With ωB97M-V//ωB97X-D3(BJ), we obtain for the gas-phase dissociation Ta(NtBu)(NMe2)⁺ → Ta(NtBu) + NMe2⁺ (remark: not checked against measurements; a ground state's spin is unsure; the ion is taken intact, though it has a lower isomer) a dissociation energy (T = 0 K) of 6.37 eV. With ωB97M-V//ωB97X-D3(BJ), we obtain for the gas-phase dissociation TiCl(OMe)2⁻ → Ti(OMe)2 + Cl⁻ (remark: not checked against measurements; a ground state's spin is unsure) a dissociation energy (T = 0 K) of 1.93 eV. Calculations on the gas-phase dissociation SiMe(OH)⁺ → SiMe + OH⁺ with ωB97M-V//ωB97X-D3(BJ) (remark: not checked against measurements) yield a dissociation energy (T = 0 K) of 10.10 eV. Calculations on the gas-phase dissociation SeH(OiPr)⁻ → SeH + OiPr⁻ with ωB97M-V//ωB97X-D3(BJ) (remark: not checked against measurements) yield a dissociation energy (T = 0 K) of 1.03 eV. Calculations on gas-phase fragmentation of the CdI2⁻ anion to CdI⁻ and atomic iodine with ωB97M-V//ωB97X-D3(BJ) (remark: not checked against measurements) yield a dissociation energy (T = 0 K) of 2.08 eV. Calculations on the gas-phase dissociation In(acac)⁺ → In + acac⁺ (rearranged) (acac: acetylacetonato) with ωB97M-V//ωB97X-D3(BJ) (remark: not checked against measurements) yield a dissociation energy (T = 0 K) of 4.31 eV. With ωB97M-V//ωB97X-D3(BJ), we obtain for the gas-phase fragmentation of precursor ion AlCl2(NCO)⁺ to product ion AlCl2⁺ and neutral NCO (remark: not checked against measurements) a dissociation energy (T = 0 K) of 1.95 eV. With ωB97M-V//ωB97X-D3(BJ), we obtain for the gas-phase dissociation RuCpH(CO)2⁻ → RuH(CO)2⁻ + Cp (remark: not checked against measurements; the ion is at best metastable; a dipole-bound anion wouldn't show in this basis) a dissociation energy (T = 0 K) of 2.92 eV. Calculations on the gas-phase dissociation Nb(NtBu)(NEt2)⁺ (rearranged) → Nb(NEt2) + NtBu⁺ (rearranged) with ωB97M-V//ωB97X-D3(BJ) (remark: not checked against measurements) yield a dissociation energy (T = 0 K) of 5.74 eV. With ωB97M-V//ωB97X-D3(BJ), we obtain for loss of Cl⁺ from gas-phase SiF2Cl2⁺ leaving neutral SiF2Cl (remark: not checked against measurements) a dissociation energy (T = 0 K) of 6.04 eV. With ωB97M-V//ωB97X-D3(BJ), we obtain for the gas-phase dissociation TiH(NHMe)3⁺ (rearranged) → TiH(NHMe)2 + NHMe⁺ (rearranged) (remark: not checked against measurements) a dissociation energy (T = 0 K) of 3.25 eV. With ωB97M-V//ωB97X-D3(BJ), we obtain for the reaction ZnCl2(NH3)⁺(g) → ZnCl2(g) + NH3⁺(g) (remark: not checked against measurements) a dissociation energy (T = 0 K) of 1.05 eV. Calculations on the gas-phase dissociation Co(C2Me2)(CO)(NO)⁻ → Co(C2Me2)(CO)⁻ + NO (C2Me2: 2-butyne) with ωB97M-V//ωB97X-D3(BJ) (remark: not checked against measurements; the double hybrid and the other functionals disagree; spin-contaminated; a ground state's spin is unsure) yield a dissociation energy (T = 0 K) of 1.78 eV. With ωB97M-V//ωB97X-D3(BJ), we obtain for the gas-phase dissociation SH(NEt2)⁺ → SH + NEt2⁺ (rearranged) (remark: not checked against measurements) a dissociation energy (T = 0 K) of 0.05 eV. With ωB97M-V//ωB97X-D3(BJ), we obtain for the gas-phase dissociation MoCl5(NHMe2)⁺ → MoCl5⁺ + HNMe2 (remark: not checked against measurements; far from the other functionals; a ground state's spin is unsure) a dissociation energy (T = 0 K) of 1.76 eV. Calculations on gas-phase fragmentation of the Sn(O)H⁻ anion to SnH⁻ and atomic oxygen with ωB97M-V//ωB97X-D3(BJ) (remark: not checked against measurements) yield a dissociation energy (T = 0 K) of 4.72 eV.